{"formula": "(10-10) Nb2SrBa3O9 surface", "sg": "P6_3/m, no. 176", "case": "top layer 2 Ba (out of Ba2Nb2), then 2 O, O, O, 2 Nb (out of Ba2Nb2) and 2 O, from the bulk band edges", "xc": "r²SCAN", "VBM depth below vacuum [eV]": 4.1}
{"formula": "(0 0 1) GeNTe surface", "sg": "C2/m, no. 12", "case": "top layer N, then N, from the bulk band edges", "xc": "HSE06", "VBM depth below vacuum [eV]": 4.1}
{"formula": "(1 0 0) IrPtSr2O6 surface", "sg": "C2/m, no. 12", "case": "top layer Sr, then O, from the bulk band edges", "xc": "r²SCAN", "VBM depth below vacuum [eV]": 1.9}
{"formula": "β-BiFeO3", "sg": "Pnma", "case": "(010) surface, ending in half a plane of BiO over O, from the bulk band edges", "xc": "HSE06", "VBM depth below vacuum [eV]": 5.7}
{"formula": "(1 1 0) MgLa2Te4 surface", "sg": "I-42d, no. 122", "case": "top layer half a plane of Mg, then LaTe, from the bulk band edges", "xc": "HSE06", "VBM depth below vacuum [eV]": 4.8}
{"formula": "(0 0 1) zinc tungstate surface", "sg": "P2_1/c, no. 14", "case": "top layer O, then O and ZnW, from the bulk band edges", "xc": "HSE06", "VBM depth below vacuum [eV]": 8.2}
{"formula": "(1 1 0) hafnium disulfide surface", "sg": "Fd-3m, no. 227", "case": "top layer half a plane of HfS2, then HfS2, from the bulk band edges", "xc": "r²SCAN", "VBM depth below vacuum [eV]": 6.5}
{"formula": "(0 0 1) Zr2MgO5 surface", "sg": "Cmcm, no. 63", "case": "top layer O, then ZrO, from the bulk band edges", "xc": "HSE06", "VBM depth below vacuum [eV]": 7.4}
{"formula": "(10-11) PtMn2Ba3O9 surface", "sg": "R-3m, no. 166", "case": "top layer half a plane of BaO, then Ba, from the bulk band edges", "xc": "r²SCAN+U", "VBM depth below vacuum [eV]": 4.1}
{"formula": "(01-12) BaMg2P2O8 surface", "sg": "R-3, no. 148", "case": "top layer O, then Mg, O and O, from the bulk band edges", "xc": "HSE06", "VBM depth below vacuum [eV]": 7.4}
{"formula": "BaAl4O7", "sg": "Pmn21", "case": "(100) surface, ending in BaO over Al, from the bulk band edges", "xc": "r²SCAN", "VBM depth below vacuum [eV]": 5.9}
{"formula": "(1 1 0) manganese hexafluorotitanate surface", "sg": "Fm-3m, no. 225", "case": "top layer 2 F, then MnTiF2, from the bulk band edges", "xc": "r²SCAN+U", "VBM depth below vacuum [eV]": 7.7}